Calculated properties

restructured a-SiO₂ terminated by free OH after adsorption of 0.7 HF molecules per nm², reaction HF(g) → HF(surface, split or whole), 1.45 nm² surface cell
functional: r²SCAN+rVV10
remark: not checked against measurements; a rebuilt layer, which a real surface needn't reach; its edge-sharing tetrahedra may be unusually reactive; one patch of a glass that a learned potential made
average reaction energy from zero to this coverage: -2.64 eV

bare m-WO₃(001) surface, ligand transfer O* + Hacac → O-H* + acac*, which hands acac to a top W atom (originally bonded to 5 O), 1.08 nm² surface cell
functional: RPBE//r²SCAN+rVV10
remark: not checked against measurements; a higher saddle may lie on the way; a lower path may exist; its electronic state is in doubt; the saddle covers only part of the step; the saddle may be that of another motion
E(TS) − E(adsorbed state): 4.02 eV
saddle-point energy relative to the separated reactants: 4.15 eV
largest cumulative energy rise between any state and a later one on the reaction pathway: 4.15 eV

Al(N,N'-dimethylacetamidinate)(CH₃)₂ fragment on Al/Rh-terminated RhAl(110), Me-amd: N,N'-dimethylacetamidinate
functional: optB88-vdW//rev-vdW-DF2
remark: the same calculation in rev-vdW-DF2 missed its lab check on binding energies
adsorption Gibbs free energy ΔG_ads(T, p) at T = 200 °C and p = 10 Pa, harmonic approximation: -0.05 eV
adsorption Gibbs free energy ΔG_ads(T, p) at T = 300 °C and p = 10 Pa, harmonic approximation: 0.29 eV

β-N₄Si₃, C_{N}-Hᵢ complex, 3-fold Si-coordinated N site, mean distance 1.74 Å, total magnetic moment 1 μB for q = -1 and 0 μB for q = -2, metastable configuration for q = -1
functional: HSE06
remark: one charge is never the lowest (negative U); the pair isn't bound at some charges; such values missed their lab check
ΔE_rel at q = -1, initial geometry q = -2: 1.53 eV
ΔE_rel at q = -2, initial geometry q = -1: 3.16 eV

reaction Rh(EtCp)(chd)* → Rh(cyclo[C(CHCH3)CHCHCHCH])(chd)* + H* on Rh(111) precovered with 5.7 NH per nm², 1.57 nm² cell, chd: 1,3-cyclohexadiene
functional: harmonic transition-state theory on rev-vdW-DF2
remark: this method missed its lab check on clean surfaces' barriers; the barrier may be too high, as the path starts above the reactants' lowest state; may be too fast, as any rise to the separated fragments isn't counted
200 °C forward rate constant, log10(k/s⁻¹): 1.9
300 °C forward rate constant, log10(k/s⁻¹): 3.9
400 °C forward rate constant, log10(k/s⁻¹): 5.3

Mo(PF3) adsorbed on Mo/Si-terminated tetragonal MoSi2(110)
functional: r²SCAN+rVV10//rev-vdW-DF2
remark: the same calculation in rev-vdW-DF2 missed its lab check; a ligand is bound by another atom than usual
formation energy (reference phases: Mo(s), HF(g), PH₃(g), H₂(g)): -1.48 eV

gaseous SnH3Et, name: ethyltrihydridotin
functional: G0W0@ωB97X-D3(BJ)//ωB97X-D3(BJ)
remark: not checked against measurements
binding energy of occupied level 8, counted from the highest, with levels of like energy grouped: 20.4 eV
binding energy of occupied level 9, counted from the highest, with levels of like energy grouped: 24.2 eV

AsGa, Beᵢ, in the most stable geometry along its diffusion pathway
functional: r2SCAN
remark: this method missed its lab check
principal value of the isotropic elastic dipole tensor, P, for q = +2 and E_F = E_VBM (positive = expansive): 5.1 eV

amorphous In-Zn-O with In:Zn = 1:2, In atom (bonded to 6 O; 3.74 Å from the defect) at an O vacancy holding one H (charge -1; as H on metal; the missing O was bonded to 2 In and 2 Zn; nearest metals Zn at 1.9 Å, In at 2.1 Å, In at 2.3 Å, Zn at 2.7 Å and Zn at 3.2 Å)
functional: HSE06 on r²SCAN geometries
remark: such values missed their lab check, which had only other elements; a learned potential made the glass; it may ionize in a larger cell; metals trap two of the electrons, and in HSE06 such forms are almost never as stable as charge +1
C_Q(¹¹⁵In): 239 MHz

bare monoclinic ZrO2(-111), C atom (bonded to 3 H and N; C-N 1.47 Å; one of 9 alike) of intact adsorbed Ta(NMe2)5, coverage 0.75 per nm²
functional: r²SCAN+rVV10
remark: partly dissociated, with a bond stretched by over 18%
shortest C–H bond length: 1.09 Å
longest C-H bond distance: 1.10 Å
vertical distance above the highest heavy atom of the adsorbate-free surface: 1.6 Å

amorphous In-Ga-Zn oxide (In:Ga:Zn = 1:1:2), Zn atom (bonded to 4 O; 2.83 Å from the defect) at an O vacancy with one H 2.1 Å away (charge -1; as H on metal; the missing O was bonded to 1 Ga and 3 Zn; the metals nearest to the vacant site are Ga at 1.5 Å, Zn at 1.7 Å, Zn at 1.8 Å, Zn at 2.0 Å and Zn at 3.3 Å)
functional: r2SCAN
remark: such values missed their lab check; a learned potential made the glass; it may ionize in a larger cell; metals trap two of the electrons, and in HSE06 such forms are almost never as stable as charge +1
⁶⁷Zn quadrupolar coupling constant C_Q: 21.4 MHz
asymmetry parameter of the nuclear quadrupole interaction: 0.68

clean AlAs(110), reaction H2S(g) → SH* + H* (dissociative adsorption; SH goes to the Al atom and H to the As atom) at two bonded surface atoms (bare Al and bare As), 1.36 nm² cell
functional: HSE06-D3(BJ)//r²SCAN+rVV10
remark: its k-points omit Γ, so the gap may be too wide
calculated HOMO–LUMO gap of the thin slab before reaction (including surface states): 2.20 eV
highest occupied level of the slab relative to the vacuum level before the reaction: -6.00 eV
slab LUMO energy relative to vacuum before the reaction step: -3.80 eV
calculated energy gap of the thin slab including surface states at the reaction's saddle point: 2.26 eV
calculated final-state thin-slab band gap (products adsorbed, surface states included): 2.27 eV

reaction AlH3(N(CH3)3)* → AlH2(N(CH3)3)* + H* on Al/Ir-terminated IrAl(110) precovered with 9.8 F per nm², surface cell area 1.02 nm²
functional: RPBE//rev-vdW-DF2
remark: the layer has a lower arrangement that the search missed; the surface itself rearranges; counts from the reactant's rearranged layer; the top may be too high, as its layer is in a higher form than the reactant's; the search may have missed a lower arrangement of the layer; may include a further rebuilding of the surface; the clean surface's value is doubtful
transition-state energy relative to that on the clean surface, both referenced to the gas phase: -0.78 eV

InP, P_{In}, charge 0, C3v symmetry, local vibrational mode: the 2nd highest of 6, mostly of atoms other than the defect's P, 2-fold degenerate, in a phonon gap
functional: HSE06 at r²SCAN's lattice
remark: its lab check passed, but had no case like this
harmonic wavenumber for a supercell of 64 lattice sites with single-k-point sampling: 282 cm⁻¹

α-AlF₃(011̄2) at the hexacoordinated surface site, reaction Al* + 3 F* + H2O(g) → Al vacancy + AlF2(OH)(g) + HF(g) at a top Al atom (originally bonded to 6 F), 1.92 nm² surface cell
functional: RPBE//r²SCAN+rVV10
remark: r2SCAN+rVV10 missed its lab check on which materials etch
total reaction energy per atom removed: 3.78 eV

wurtzite BeO (No. 186), S_{O}-V_{O} complex, in the most stable geometry along its diffusion pathway
functional: HSE06
remark: a rival form or path lies close; not checked against measurements
defect relaxation volume in charge state +2 at E_F = E_VBM: 17.4 Å3
ΔV_rel (q = +2, E_F = E_C): 33.4 Å3

B₂Zr (No. 191), Mgᵢ migration
functional: PBEsol on r²SCAN geometries
remark: not checked against measurements; may not be converged with the cell's size
transition-state solution energy of Mg, highest saddle, vs. elemental bulk Mg: 12.52 eV

N-substituted o-HfO₂ (Pca2₁, polar) with N on 3.12% of anion sites and compensating vacancies on 1.56% of O sites, (001) film, ε_biaxial = -2%, Hf₃₂O₆₁N₂ per cell
functional: HSE06 on r²SCAN+rVV10 geometries
remark: not checked against measurements
calculated VBM–CBM gap (counting any defect levels): 4.86 eV

dissociation of adsorbed CH₃OH into adsorbed CH₃O and H on F-precovered Ir(211) (12.8 F atoms per nm²), surface cell area 1.09 nm²
functional: rev-vdW-DF2
remark: this method missed its lab check on clean surfaces' barriers; the barrier may be far too high, as the path may not begin at the reactant's lowest pose
energy barrier for the surface reaction from the adsorbed initial state: 1.84 eV
transition-state energy relative to that on the clean surface, both referenced to the gas phase: 0.55 eV

gas-phase dissociative electron attachment e⁻ + WO2(OtBu)2 → WO(OtBu)2 + O⁻
functional: PBE0-D3(BJ)//ωB97X-D3(BJ)
remark: not checked against measurements
0 K thermochemical limit for the reaction: 5.58 eV

silicon-doped GaP (F-43m) with a dopant concentration of 3.9×10²⁰ atoms/cm³ (1.56% of the gallium replaced), non-SOC calculation, ordered array of neutral impurities, host at its undoped r2SCAN lattice constants
functional: r2SCAN
remark: not checked against measurements
energy shift of the top of the valence band on doping, with the cores of the host atoms lined up: -0.025 eV
unfolded spectral weight of the valence band maximum: 99 %
Si-projected weight of the valence-band edge: 0.1 %
CBM energy of the doped crystal relative to the pristine CBM, after alignment at the host cores: -0.068 eV
retained spectral weight at the conduction band minimum (CBM): 92 %
atom-projected weight of Si at the conduction band edge E_C: 3.2 %

hydroxylated monoclinic HfO2(-111), with 2.3 terminal OH and 2.3 bridging OH per nm², band of the Hf-O stretch of O bonded to Hf and Si (mixed with the antisymmetric Hf-O stretch of O bonded to three Hf and Si; Si-O stretch of O bonded to three Hf and Si; one mode per cell) at the reacting site after the step O-H* + Si(nPr)Cl3 → O-Si(nPr)Cl2* + HCl, 1.3 nm² cell
functional: rev-vdW-DF2
remark: not checked against measurements; the product may have lower forms
I_IR per cell (E ⊥ surface): 21 km/mol

free-standing 2H-MoSe₂ monolayer with an adsorbed B atom
functional: r²SCAN+rVV10
remark: the same atoms are lower as another defect; not checked against measurements
binding energy of the free neutral atom to the sheet (positive if bound): 2.67 eV

PH₃ adsorbed on Co(0001) precovered with 1 ML H in fcc hollows, molecular adsorption, coverage 1.19 nm⁻²
functional: r²SCAN+rVV10
surface deformation energy: 0.62 eV
distortion energy of the adsorbate, E_dist,ads: 0.05 eV
interaction energy of the deformed adsorbate and surface: -1.00 eV
non-local dispersion part of the adsorption energy: -0.21 eV
ΔZPE of adsorption: 0.10 eV
maximum harmonic frequency of the adsorbate: 2413 cm⁻¹